Calculated properties

1. Si-I, S_Si–V_Si center, charge -1, spin 1/2, about Cs symmetry, nucleus: Si with 4 Si at 2.36 to 2.38 Å, 6.24 Å from the atom with the most spin, mean of 2 alike: hybrid DFT (HSE06) (remark: sensitive to the k-mesh; rough, as it's sensitive to the k-mesh; the isotropic part lacks core polarization) smallest-magnitude principal value of the ²⁹Si hyperfine tensor -12.4 MHz, middle principal silicon-29 HFC value by magnitude -12.7 MHz, largest-magnitude principal value of the ²⁹Si hyperfine tensor -18.3 MHz